Computed values

[LDA] YCI, two-dimensional (2D) nanosheet, +3% uniaxial strain in its plane, at right angles to a shortest lattice vector: density of states within about 0.2 eV of the Fermi level = 0.304 states/eV per atom, energy relative to the unstrained cell = 4.352 meV/atom, uniaxial stress, positive in tension = 1.990 N/m
[r²SCAN] WN [P63/mmc], -1.5% biaxial strain in the (0001) plane: density of states within about 0.2 eV of the Fermi level = 0.284 states/eV per atom, energy relative to the unstrained cell = 12.46 meV/atom, mean in-plane stress, positive in tension = -13.65 GPa
[GGA-PBEsol] Li2PtGa [F-43m]: density of states within about 0.2 eV of the Fermi level = 0.338 states/eV per atom, mean Fermi velocity = 8.666 10⁵ m/s, Drude plasma energy (mean over directions) = 7.386 eV, resistivity times mean free path, ρλ (mean over directions) = 8.605 10⁻¹⁶ Ω m²
[vdW-DF] sc As: density of states within about 0.2 eV of the Fermi level = 0.483 states/eV per atom, mean Fermi velocity = 15.26 10⁵ m/s
[r²SCAN] L12 Ni3Fe [Pm-3m]: density of states within about 0.2 eV of the Fermi level = 0.598 states/eV per atom, spin polarisation near the Fermi level = -56.45 %, largest spin moment on one atom = 3.168 μB [experiment: ordered moment 3 μB (for Fe, ordered alloy, approximate value, neutron scattering)]
[WC] Cr2HfTiN4 [P2/m]: density of states within about 0.2 eV of the Fermi level = 0.257 states/eV per atom, spin polarisation near the Fermi level = -65.95 %, largest spin moment on one atom = 2.032 μB
[r²SCAN] L10 PtPd, -0.75% biaxial strain in the (001) plane: density of states within about 0.2 eV of the Fermi level = 1.792 states/eV per atom, mean Fermi velocity = 3.366 10⁵ m/s
[LDA] GeGa2Se4, two-dimensional (2D) nanosheet: density of states within about 0.2 eV of the Fermi level = 0.178 states/eV per atom
[GGA-PBEsol] TiRu2Al [Fm-3m], on the lattice of TiNi2Al: density of states within about 0.2 eV of the Fermi level = 0.796 states/eV per atom, mean Fermi velocity = 3.708 10⁵ m/s, shear modulus (Hill average) = 134.2 GPa, Young's modulus (Hill average) = 356.3 GPa, elastic constant C11 = 515.2 GPa, elastic constant C12 = 258.4 GPa
[GGA-PBEsol] LaBiFe2O6 [R32], at 7.5 GPa (remark: doubtful): density of states within about 0.2 eV of the Fermi level = 0.600 states/eV per atom, spin polarisation near the Fermi level = -60.00 %
[LDA] VPtSi [F-43m], on the lattice of VNiSi: density of states within about 0.2 eV of the Fermi level = 1.027 states/eV per atom, mean Fermi velocity = 2.368 10⁵ m/s, spin polarisation near the Fermi level = 3.47 %, largest spin moment on one atom = 0.167 μB
[vdW-DF-cx] Ga2Se2Te [R3m]: density of states within about 0.2 eV of the Fermi level = 0.280 states/eV per atom